Calculations on CdAl2Se3Te (P1) with r²SCAN yield a CBM effective mass of 0.21 mₑ.

With HSE06, we obtain for thallium cobalt trichloride (P6₃/mmc) (remark: doubtful) a calculated bandgap energy of 3.17 eV.

Calculations on Cu₂V₂TiTa₃ (Pmm2) with SevenNet-0 (machine-learned potential) yield a bulk elastic modulus of 175 GPa.

Calculations on Cd₅STe₄ (I-4) with SG4 (remark: doubtful) yield a direction-averaged optical dielectric constant of 8.648 and a long-wavelength index of refraction (isotropic average) of 2.941.